{"formula": "Mg4ZnSe5", "sg": "R3m", "case": "Bi on Se's site", "xc": "the study of a defect (r²SCAN+rVV10, against HSE06's band edges)", "defect's formation energy in mid-gap, under the growth that favours it [eV]": 2.33}
{"formula": "alpha-quartz silicon dioxide", "sg": "P3221, trigonal", "case": "interstitial Li atom", "xc": "the study of a defect (r²SCAN, against HSE06's band edges, with one trapped carrier's self-interaction removed)", "defect's formation energy in mid-gap, under the growth that favours it [eV]": -0.39, "interstitial's formation energy in mid-gap, from its element [eV]": -1.81}
{"formula": "chalcopyrite cadmium germanium arsenide", "case": "interstitial Cu atom", "xc": "the study of a defect (r²SCAN, against HSE06's band edges)", "defect's formation energy in mid-gap, under the growth that favours it [eV]": 0.95, "interstitial's formation energy in mid-gap, from its element [eV]": 0.95}
{"formula": "BeCN2", "sg": "I-4m2, tetragonal", "case": "interstitial Mg atom", "xc": "the study of a defect (r²SCAN, against HSE06's band edges)", "defect's formation energy in mid-gap, under the growth that favours it [eV]": 4.06, "interstitial's formation energy in mid-gap, from its element [eV]": 1.23}
{"formula": "CdZnSi2P4", "sg": "I-4, tetragonal", "case": "K-for-Cd substitution", "xc": "the study of a defect (r²SCAN, against HSE06's band edges)", "defect's formation energy in mid-gap, under the growth that favours it [eV]": 3.06}
{"formula": "Ag3Sn2Ge3P6", "sg": "I-43m, cubic", "case": "interstitial Cl atom", "xc": "the study of a defect (r²SCAN, against HSE06's band edges)", "defect's formation energy in mid-gap, under the growth that favours it [eV]": 1.92, "interstitial's formation energy in mid-gap, from its element [eV]": 0.26}
{"formula": "CuAu-ordered InGaSb2", "sg": "P-4m2", "case": "interstitial Se", "xc": "the study of a defect (r²SCAN+rVV10, against HSE06's band edges)", "defect's formation energy in mid-gap, under the growth that favours it [eV]": 1.68, "interstitial's formation energy in mid-gap, from its element [eV]": 0.74}
{"formula": "Be2Sn2AsP3", "sg": "C2, monoclinic", "case": "Ga-for-P substitution", "xc": "the study of a defect (r²SCAN, against HSE06's band edges)", "defect's formation energy in mid-gap, under the growth that favours it [eV]": 2.23, "defect's formation energy in mid-gap on its cheapest site, under the growth that favours it [eV]": 2.21}
{"formula": "Zn4Te3Se", "sg": "P-43m", "case": "interstitial Mg", "xc": "the study of a defect (r²SCAN+rVV10, against HSE06's band edges)", "defect's formation energy in mid-gap, under the growth that favours it [eV]": 1.86, "interstitial's formation energy in mid-gap, from its element [eV]": 0.57}
{"formula": "Sb4Se3S3", "sg": "Pmc21", "case": "interstitial Al", "xc": "the study of a defect (r²SCAN+rVV10, against HSE06's band edges)", "defect's formation energy in mid-gap, under the growth that favours it [eV]": 0.96, "interstitial's formation energy in mid-gap, from its element [eV]": -1.45}
{"formula": "La4Bi2O9", "sg": "P1, triclinic", "case": "interstitial Na atom", "xc": "the study of a defect (r²SCAN, against HSE06's band edges)", "defect's formation energy in mid-gap, under the growth that favours it [eV]": 0.49, "mid-gap cost of interstitial Na from its element [eV]": -0.83}
{"formula": "α-strontium germanate", "case": "interstitial F atom", "xc": "the study of a defect (r²SCAN, against HSE06's band edges)", "defect's formation energy in mid-gap, under the growth that favours it [eV]": 1.11, "interstitial's formation energy in mid-gap, from its element [eV]": -2.25}
{"formula": "MgIn2SnAs4", "sg": "I-42m", "case": "interstitial Zn", "xc": "the study of a defect (r²SCAN+rVV10, against HSE06's band edges)", "defect's formation energy in mid-gap, under the growth that favours it [eV]": 1.45, "interstitial's formation energy in mid-gap, from its element [eV]": 0.92}
{"formula": "BeSnAsP", "sg": "Cc, monoclinic", "case": "Zn-for-Sn substitution", "xc": "the study of a defect (r²SCAN, against HSE06's band edges)", "defect's formation energy in mid-gap, under the growth that favours it [eV]": 0.73}
{"formula": "strontium orthogermanate", "sg": "Pna21, orthorhombic", "case": "interstitial Fe atom", "xc": "the study of a defect (r²SCAN, against HSE06's band edges)", "defect's formation energy in mid-gap, under the growth that favours it [eV]": 2.04, "interstitial's formation energy in mid-gap, from its element [eV]": 2.04}
{"formula": "Ag2HgSiSe3S", "sg": "Cm", "case": "interstitial Ag", "xc": "the study of a defect (r²SCAN+rVV10, against HSE06's band edges)", "defect's formation energy in mid-gap, under the growth that favours it [eV]": 0.57, "interstitial's formation energy in mid-gap, from its element [eV]": 0.57}